VIr (Cmmm) / r2SCAN with spin–orbit coupling / magneto-crystalline anisotropy energy density K_MCA: 0.0006 MJ/m³ / magnetocrystalline anisotropy energy: 0.0002 meV per magnetic atom
LaPt (Pnma) / r²SCAN / principal EFG component V_zz at the Pt site: 13.9 ×10²¹ V/m² / η_Q(Pt): 0.83
Rb2OsO3 (P63/m) / r2SCAN+rVV10 / principal EFG component V_zz at the Os site: 7.26 ×10²¹ V/m² / η_Q(Os): 0.00 / abs(C_Q) for Os: 151 MHz / highest NQR transition frequency for Os: 75.5 MHz
Sc2Rh4Ir2C (I4/mmm) / r²SCAN / principal EFG component V_zz at the Ir site: -10.8 ×10²¹ V/m² / η_Q(Ir): 0.00 / abs(C_Q) for Ir: 214 MHz / highest NQR transition frequency for Ir: 107 MHz
V8Pt (I4/mmm) / r²SCAN / principal EFG component V_zz at the Pt site: 27.7 ×10²¹ V/m² / η_Q(Pt): 0.00
Rb2Na3ReO6 (C2/m), point defect Rb_i / r2SCAN with HSE06 band edges (remark: further charges may be stable) / E_ZPL (hole capture, initial charge 0): 2.54 eV / relaxation energy E_rel (hole capture, initial charge 0): 0.74 eV / mean phonon energy E_ph for capture of a hole by the 0 charge state: 75 meV / lower limit on the Huang–Rhys factor for hole capture by a center of charge 0: 9.8 / classical nonradiative hole-trapping barrier (defect charge 0 before capture): 1.10 eV / PL band maximum ħω_max for radiative capture of a VBM hole in charge state 0: 1.80 eV
disilicon dinitride oxide (Cmc21), C_N-O_N complex / HSE (remark: C_N–O_N(-1) is lower with its parts further apart) / metastable transition level ε(-/2-) measured from the VBM: 4.73 eV / metastable transition level ε(-/2-) measured down from the CBM: 1.85 eV
SrW2O6 (C2/m) / r2SCAN+U shifted to the HSE06 gap / direct absorption coefficient at 589 nm: 5.7 per μm